| formula | symmetry | system | method | remark | result | experiment |
|---|---|---|---|---|---|---|
| SnGeTe2 | Pm | - | r²SCAN+rVV10 | - | magnetic moment 0.00 Bohr magnetons per atom | - |
| Ca2Gd4Al7Si3O23N | C2 | - | DFT-HSE06 | - | calculated minimum direct band gap 4.41 eV | - |
| Ir6BeGa4Si | P4mm | - | DFT-r2SCAN | - | formation energy per atom -0.47 eV/atom | - |
| BaSrBiScO6 | I-4 | - | DFT-HSE06 | - | calculated minimum direct band gap 3.52 eV | - |
| CsCl-type ScPd (221) | - | - | DFT-r2SCAN | - | workfunction 3.44 eV | - |
| Mn12P23N | P1 | - | DFT-r2SCAN | - | formation energy per atom -0.36 eV/atom | - |
| KMn8O16 | P1 | - | r²SCAN+U | - | formation energy per atom -1.93 eV/atom | - |
| Zn2InTi2TaO10 | Pbcm | (001) surface | DFT-r2SCAN | - | E_surf 0.93 J/m² | - |
| B2O3 | Pc | - | DFT-r2SCAN | - | shear modulus G 10 GPa; Young modulus 26 GPa | B2O3 (amorphous, glass): shear modulus 6.55 GPa (298 K), Young's modulus 17.4 GPa (ultrasonic) |
| Ta2WB2 (001) | Pmmn | - | RPBE | on (001), next to B and Ta | RPBE energy barrier for N2 dissociation from the molecularly adsorbed state 0.44 eV; DFT-RPBE transition state energy for dissociative chemisorption of N2 -1.31 eV; RPBE energy of N2 fragments coadsorbed on neighboring sites -4.28 eV | - |
| stannite Ag2CdGeSe4 | - | - | DFT-PBEsol | - | shear modulus G 15 GPa; Young modulus 41 GPa | - |
| Sc4SnSe3 | I4/mmm | - | r²SCAN+rVV10 | - | bulk modulus 82 GPa | - |
| Al8Mo11ReN24 | Pmm2 | - | DFT-r2SCAN | - | shear modulus G 201 GPa; Young modulus 488 GPa | - |
| ZnTaSi2N4 | P-6m2 | - | DFT-r2SCAN | - | mean atomic volume 11.5 A^3/atom | - |
| ordered Hf0.8Ti0.2N | I4/m | - | DFT-r2SCAN | - | magnetic moment 0.04 Bohr magnetons per atom | - |
| YZrNi2 | Pmn2_1 | - | DFT-r2SCAN | - | shear modulus G 33 GPa; Young modulus 89 GPa | - |
| filled skutterudite BaPt4Ge12 | - | no spin | DFT-r2SCAN | - | bulk modulus 109 GPa | - |
| ReAlSi | I4mm | - | DFT-PBEsol | - | magnetic moment 0.00 Bohr magnetons per atom | - |
| LiNd3CuHf(SO4)4(TeO3)4 | P1 | - | r²SCAN+U | 4f levels left out | calculated E_gap 2.69 eV | - |
| C54 TiGe2 | Fddd | - | BEEF-vdW | - | crystal density 6.59 g/cc; energy relative to the most stable decomposition products 21 meV/atom; Fermi-level density of states 0.36 per eV per atom | density 6.69 g/cm³ (TiSi2 type, X-ray) |
| Ni3PbSn | Pnma | - | DFT-r2SCAN | - | magnetic moment 0.00 Bohr magnetons per atom | - |
| Nb2Se | C2/m | - | DFT-r2SCAN | - | crystal density 7.01 g/cc; energy relative to the most stable decomposition products 8 meV/atom; atomisation energy per atom 5.74 eV/atom; Fermi-level density of states 0.56 per eV per atom | - |
| Sc6Fe2Al | Immm | - | DFT-r2SCAN | - | mean atomic volume 20.4 A^3/atom | - |
| CaSc2Te4 | Pnma | (100) surface | DFT-r2SCAN | - | ionization potential 4.85 eV | - |